InGaZnO4 in the amorphous state, In atom (bonded to 6 O; 3.58 Å from the defect) at an O vacancy (charge 0; the missing O was bonded to 3 In and 1 Ga; nearest metals In at 1.7 Å, In at 2.2 Å, Ga at 2.2 Å, In at 2.3 Å and Ga at 3.5 Å); HSE06 on r2SCAN geometries (remark: such values missed their lab check, which had only other elements; a learned potential made the glass; it may ionize in a larger cell); indium-115 quadrupolar coupling C_Q 253 MHz